First-principles data

Task: estimate the PBE result for rock salt PbSe (under 2 GPa pressure).
Answer: Poisson's ratio (Hill average) 0.274, longitudinal speed of sound in a polycrystal 3.398 km/s, transverse speed of sound in a polycrystal 1.896 km/s and elastic Debye temperature 205.0 K
When PbSe (Fm-3m) at ambient pressure is measured, the Poisson's ratio is 0.27 (polycrystal, PECS sintered) and the transverse speed of sound is 1750 m/s (300 K, ultrasonic pulse-echo). When PbSe (NaCl type, Fm-3m) at ambient pressure is measured, the longitudinal speed of sound is 3220 m/s. When PbSe (rock-salt, Fm-3m) at ambient pressure is measured, the Debye temperature is 141 K.